Computed values

At the HSE06 level, AgCs₂F₁₂Ga₃ (space group R-3m) shows a theoretical direct band gap of 4.86 eV and a theoretical Eg^SOC of 4.76 eV.
At the HSE06 level, MoO₇Pr₃ (space group P2₁2₁2₁) (remark: 4f levels left out) shows a theoretical direct band gap of 2.16 eV.
According to HSE06, Ba₃SnTe₄ (space group P4/mmm) has a theoretical direct band gap of 1.39 eV, a theoretical Eg^SOC of 1.23 eV and a theoretical spin-orbit-corrected direct band-gap energy of 1.23 eV.
According to HSE06, I₄K₂MoO₁₄ (space group C2/c) has a theoretical direct band gap of 4.45 eV, a theoretical Eg^SOC of 4.33 eV and a theoretical spin-orbit-corrected direct band-gap energy of 4.42 eV.